Computed values

| Formula | Space group | System | Theory | Result |
|---|---|---|---|---|
| CuNi2Li6N3 | R-3, rhombohedral | - | r²SCAN+DMFT at 600 K with a fixed double counting | minimum of the magnetic-ion character at the VBM and at the CBM (DMFT, 0 if gapless or if the gap is set by a wide band) 0.00 % |
| VB2O4 | C2/c, monoclinic | start: r²SCAN | spin-polarised G0W0 from r²SCAN | G0W0 quasiparticle energy of the lowest unoccupied d level measured from EC (r2SCAN start) 0.00 eV |
| Ni2Pd6H | Fm-3m | - | DFT-r2SCAN | heat of formation 0.01 eV atom⁻¹ |
| Ti2ZnBaN4 | Ama2, orthorhombic | - | DFT-r2SCAN | calculated band gap Eg 2.30 eV |